First-principles data

Crystal, Case, Theory, Remark, Energy of the transition state with respect to a lone neutral passivated site and a free H₂O molecule [eV]
silicon dangling bond with back bonds to two oxygen atoms and one silicon atom near the interface of SiO₂ with Si₀.₇₅Ge₀.₂₅(110) strained to match the silicon lattice, "1.4 Å into the amorphous SiO2 from interface 1, total charge 0, reaction: Si-F + H2O → Si-OH + HF", r2SCAN+rVV10, "one path at one site in one model; an end point may not be fully relaxed; more than one step, with one saddle converged; not checked against measurements", 0.88